formula  case  method  remark  result
amorphous HfO2 surface bearing 6.7 OH groups per nm²  reaction [C4H9S]* + HfCpCl3 → Cl* + [C4H9S]Hf(C5H5)Cl2 (HfCpCl3 = trichloro(cyclopentadienyl)hafnium) at a full inhibitor layer of butanethiol (bound by BuSH + OH* → C4H9S* + H2O; 3.3 per nm²), 1.19 nm² slab cell, gas phase at 10 Pa  transition-state theory on rev-vdW-DF2//r2SCAN+rVV10  not checked against measurements; from a constrained structure, not a true saddle; in the adsorbed product the ligand only bridges to the surface; one patch of a glass that a learned potential made; the constraint may raise the top; the products lie above the transition state; with estimated vibrations  log10 of the net rate per site in s⁻¹ at 150 °C, for this reaction in the absence of competing ones -1.9; log10 of the net rate per site in s⁻¹ at 250 °C, for this reaction in the absence of competing ones -1.9; log10 of the net rate per site in s⁻¹ at 350 °C, for this reaction in the absence of competing ones -1.9
TiN(100) (clean surface)  reaction C6H9* + H2 → BuCCH + H* at a full inhibitor layer of 1-hexyne (bound by BuCCH → C6H9* + ½ H2; 5.6 per nm²), cell footprint 1.78 nm²  r2SCAN+rVV10  this method missed its lab check on layers' densities and losses  energy barrier with respect to the adsorbed state 0.64 eV; apparent barrier (transition state vs. separated reactants) 0.30 eV; energy of the adsorbed products relative to the separated reactants 0.14 eV; E(separated products) − E(separated reactants) 1.56 eV; energy of the separated products relative to the separated reactants, with surface annealing 1.07 eV; ΔE_des (gaseous product) 1.42 eV
low-cristobalite SiO2(101) carrying 4.9 Si-H moieties per nm²  tetrakis(ethylmethylamido)hafnium adsorbed, cell footprint 1.63 nm²  transition-state theory on ωB97M-V//r2SCAN+rVV10  not checked against measurements  log10 of the molecular desorption rate constant in s⁻¹ at 150 °C 10.6; log10 of the molecular desorption rate constant in s⁻¹ at 250 °C 12.2
pristine W(110)  H2 adsorbed on a full inhibitor layer of diethyl sulfide (bound by Et2S → C2H5S* + C2H5*; 2.7 per nm²), cell footprint 1.48 nm²  transition-state theory on r2SCAN+rVV10  this method missed its lab check on layers' densities and losses; the reference surface relaxed to a lower form  log10 of the desorption prefactor of the molecularly adsorbed species in s⁻¹ at 250 °C 10.8; log10 of the molecular desorption rate constant in s⁻¹ at 150 °C 11.5; log10 of the molecular desorption rate constant in s⁻¹ at 250 °C 11.4; log10 of the molecular desorption rate constant in s⁻¹ at 350 °C 11.3; log10 of the molecular desorption rate constant in s⁻¹ at 450 °C 11.2
Ru(0001) surface covered by a quarter monolayer of oxygen on hcp sites in a (2×2) pattern  reaction HfCp(NMe2)3 → C11H22HfN3* + H* (by C-H scission, on the surface's metal atoms; HfCp(NMe2)3 = (cyclopentadienyl)tris(dimethylamido)hafnium), 1.01 nm² slab cell, gas phase at 10 Pa  transition-state theory on r2SCAN+rVV10  this method missed its lab check on sticking probabilities; crowded by its periodic images; the adsorbed molecule has a nearly broken bond; with estimated vibrations  Arrhenius activation energy E_a with the adsorbed state as initial state, T = 250 °C 0.22 eV; lg(A/s⁻¹) for the forward reaction of the adsorbed reactant, T = 250 °C 14.8; log10(k/s⁻¹) from the adsorbed state at 250 °C 12.7